Simulation summary

TaTi₂Fe₃Co₃Si₃ (No. 44) | r²SCAN | cell volume per atom 11.8 Å³ per atom
In2S3 (C2/m) | GGA-PBEsol | formation energy per atom -0.58 eV/atom [lab value: In2S3 (SOL-A): formation enthalpy -85 kcal/mol, or -0.737 eV/atom (298 K)]
Li4Ag4Se3S (Cm) | r²SCAN | mass per unit volume 5.166 g/cm3 | average nearest-neighbor distance 2.520 Å | a 8.917 Å | cell length b 8.385 Å | lattice constant c 7.684 Å | lattice angle β of the conventional cell 125.4 deg
Zr₂Pt₂GeSi (No. 160) | GGA-PBEsol | cell volume per atom 18.9 Å³ per atom
ZrGe₂CuN (No. 123) | r²SCAN+SOC | formation energy per atom 0.12 eV/atom
HfMoN₂ (No. 51) | HSE06 | N(E) within ~0.2 eV of EF 0.132 states/eV per atom
Cu4GaAl3 (P4/mmm) | r²SCAN | formation energy per atom -0.12 eV/atom
Ba₂ScVO₆ (No. 225) | PET-OMAD-S (machine-learned potential) | lowest Γ-point phonon frequency excluding acoustic modes (imaginary reported as negative) 111.8 cm^-1 | isotropic average of the lattice thermal conductivity tensor at 300 K 3.823 W/m-K | average κL at 300 K (isotopically pure) 3.828 W/m-K
Hg₃Zn₅S₅Se₃ (No. 156), +1.2% biaxial strain in the (0001) plane | HSE06 | computed minimum direct band gap 0.827 eV | strain energy Es 2.266 meV per atom | mean in-plane stress σ∥ (positive = tensile) 1.278 GPa
MgHfN₂ (No. 122) | MS-B86bl | cell volume per atom 14.2 Å³ per atom
KLiAl2Si2 (P4mm) | r²SCAN | formation energy per atom -0.15 eV/atom
Hf₂TiSiC₄ (No. 156) | GGA-PBEsol | lowest Γ-point phonon frequency excluding acoustic modes (imaginary reported as negative) 46.47 cm^-1
NiZrF₆ (No. 225), +0.75% biaxial strain in the (001) plane | HSE06 | cell volume per atom 16.3 Å³ per atom
Fe₂Ni₃Ag (No. 123) | GGA-PBEsol | lowest Γ-point phonon frequency excluding acoustic modes (imaginary reported as negative) 87.85 cm^-1
Ta5Fe (P4/mmm), -1.2% biaxial strain in the (100) plane | HSE06 | magnetic moment per atom 0.09 μB/atom
ZrPd₂ (No. 70) | r²SCAN | dimensionless electron–phonon coupling λel-ph 0.167 | mean free path of electrons at 300 K 17.09 nm
LuScO₂BrCl (No. 25) | r²SCAN | computed minimum direct band gap 4.071 eV
HfVSi₂O₇ (No. 5), at 4.5 GPa | HSE06 | cell volume per atom 11.3 Å³ per atom
Zr₂TiS₃H₃Cl₃ (No. 8) | rVV10 | average electron effective mass 1.71 m_e
VTaGe₄ (No. 12), at 10 GPa | GGA-PBEsol | cell volume per atom 14.3 Å³ per atom
KMg₄SbBi₂ (No. 123), +0.8% uniaxial strain along [001] | WC (remark: without LO-TO splitting) | highest optical phonon frequency at Γ 264 cm^-1
Zr₂PdSi₂ (No. 12) | BEEF-vdW | computed band gap 0.00 eV
stibnite Sb2S3 (Pnma), +4.5% biaxial strain in the (001) plane, other dimensions held | r²SCAN+D3(BJ) (remark: without LO-TO splitting) | highest optical phonon frequency at Γ 344 cm^-1
AgNi7 (P4/mmm) | GGA-PBEsol | bulk modulus 206 GPa